DFT results

## MnFeSi2 in P4/mmm, Co substituting for Fe, 1 in 8
optPBE-vdW results
electronic DOS in a window of about ±0.4 eV centered on the Fermi energy: 0.700 states/eV per atom

## ZnZr₂N in #63, (100) face, 4.9 Å thick film
HISS results
electronic DOS in a window of about ±0.2 eV centered on the Fermi energy: 0.746 states/eV per atom

## NpSeO₅, isolated sheet
HSE results
remark: doubtful: the cell isn't fully relaxed
VBM depth below vacuum: 8.0 eV

## SnGe₁₂Si₃ in #156, neutral tin on the germanium site (Sn_{Ge}) (site 3 of 12), supercell size: 64 atoms, reference: pure elements
LDA results
remark: doubtful: it includes the strain energy of another functional's geometry
ΔE_f: 0.1 eV

## NiCo₂Fe in #99, (110) face, 5.2 Å thick film
r²SCAN results
electronic DOS in a window of about ±0.2 eV centered on the Fermi energy: 0.794 states/eV per atom
spin polarization P close to the Fermi level: -53.54 %
maximum spin magnetic moment on a single atom: 3.093 μB

## Al₃Ga₂In₃As₈ in #16
HISS results
theoretical largest energy gap near the Fermi level: 1.720 eV
theoretical E_LUMO − E_HOMO: 1.720 eV

## D019 Ir₃W, (10-10) face, 19.0 Å thick film
r²SCAN results
surface energy: 3.2 J/m^2

## YHf2N3 in P-3m1, (11-20) surface, 9.7 Å film
GGA-PBEsol results
surface energy: 2.8 J/m^2

## Pd₃Cu₃Ag₄ in #65
SevenNet-0 (machine-learned potential) results
Debye characteristic temperature from elastic data: 213.2 K

## Al₃GaSc₁₂ in #123
HSE results
electronic DOS in a window of about ±0.4 eV centered on the Fermi energy: 1.079 states/eV per atom

## ScMnCo2C in P2/m, Rh substituting for Co, 1 in 12
HSE results
electronic DOS in a window of about ±0.4 eV centered on the Fermi energy: 0.211 states/eV per atom
spin polarization P close to the Fermi level: 27.53 %
total spin magnetic moment of the cell: 34.02 μB
maximum spin magnetic moment on a single atom: 3.116 μB

## YInSe2 in R3m, (11-20) surface, 4.0 Å film
HSE results
theoretical E_g: 2.8 eV